DFT results

h-BN, boron–nitrogen divacancy (V_B–V_N), at the measured lattice, charge -1, spin 1/2, about C2v symmetry, nucleus: B with 3 N at 1.40 to 1.50 Å, 1.4 Å from the atom with the most spin, mean of 2 alike / DD-PBE0 on HSE06 geometries / isotropic hyperfine parameter a for ¹¹B: 13.0 MHz / dipolar hyperfine coupling T of ¹¹B (A∥ = a_iso + 2T): 5.28 MHz / ¹¹B quadrupolar coupling constant CQ: 3.43 MHz / Voronoi atomic spin population ρ: 0.012 electrons